the reaction CHOH* → CH* + OH* on Ni-terminated δ-Ni₂Si(100) (axes b < a < c) was studied in rev-vdW-DF2 (remark: this method missed its lab check), where its ETS − EIS, with the adsorbed reactant as initial state equals 0.94 eV.
the reaction CH3NH2* → CH3* + NH2* on Ni/Si-terminated NiSi(010) (axes b < a < c) was studied in r2SCAN+rVV10//rev-vdW-DF2 (remark: the same calculation in rev-vdW-DF2 missed its lab check), where its ETS − EIS, with the adsorbed reactant as initial state equals 2.10 eV and its transition-state energy relative to the gas-phase reactant equals 0.46 eV.
Within RPBE//rev-vdW-DF2, the reaction Ni(Me-amd)* → Ni* + Me-amd* on Si-terminated NiSi2(111) (Me-amd: N,N'-dimethylacetamidinate) (remark: a much lower path may exist) is found to have an ETS − EIS, with the adsorbed reactant as initial state of 1.29 eV.
Within RPBE//rev-vdW-DF2, the loss of one H atom from adsorbed CHCCCHCHC to the Al/Ir-terminated IrAl(110) surface, leaving CCHCHCCC* and H* is found to have an ETS − EIS, with the adsorbed reactant as initial state of 0.95 eV.
the loss of one H atom from adsorbed CH₂N to the Hf/N-terminated HfN(100) surface, leaving HCN* and H* was studied in r2SCAN+rVV10//rev-vdW-DF2 (remark: the same calculation in rev-vdW-DF2 missed its lab check; the program warned about an electronic state), where its ETS − EIS, with the adsorbed reactant as initial state equals 0.38 eV.
the reaction Pt(CH3)(CO)* → Pt(CH3)* + CO* on Pt(111) was studied in rev-vdW-DF2 (remark: this method missed its lab check), where its ETS − EIS, with the adsorbed reactant as initial state equals 0.35 eV.
Within RPBE//rev-vdW-DF2, the decomposition of the BCl adsorbate to B and Cl adatoms on copper (111) is found to have an ETS − EIS, with the adsorbed reactant as initial state of 1.87 eV.
Within optB88-vdW//rev-vdW-DF2, the reaction Ir(cyclo[C(CHCH3)CHCHCHCH])* → Ir* + cyclo[C(CHCH3)CHCHCHCH]* on Si-terminated IrSi(011) (axes b < a < c) (remark: the same calculation in rev-vdW-DF2 missed its lab check; the saddle is mainly another motion than the bond's breaking) is found to have an ETS − EIS, with the adsorbed reactant as initial state of 1.61 eV.
Within r2SCAN+rVV10//rev-vdW-DF2, the reaction hfac* → CHC(CF3)O* + CF3CO* on Rh(111) (hfac: hexafluoroacetylacetonate) (remark: the same calculation in rev-vdW-DF2 missed its lab check; the slab's lower magnetic state isn't used) is found to have an ETS − EIS, with the adsorbed reactant as initial state of 0.78 eV.
the reaction star-C4* → CCC* + C* on Ru/Si-terminated CsCl-type RuSi(110) (star-C4: three bare carbon atoms around a fourth) was studied in rev-vdW-DF2 (remark: this method missed its lab check), where its ETS − EIS, with the adsorbed reactant as initial state equals 1.22 eV.
Within r2SCAN+rVV10//rev-vdW-DF2, *SiClN(C(CH₃)(NCH₃))(CH₃) → *Me-amd + *SiCl on CoSi₂(111) (Si-term.) (Me-amd: N,N'-dimethylacetamidinate) (remark: the same calculation in rev-vdW-DF2 missed its lab check) is found to have an ETS − EIS, with the adsorbed reactant as initial state of 1.22 eV.
the reaction CHC* → C2* + H* on Ru(0001) was studied in rev-vdW-DF2 (remark: this method missed its lab check), where its ETS − EIS, with the adsorbed reactant as initial state equals 1.31 eV.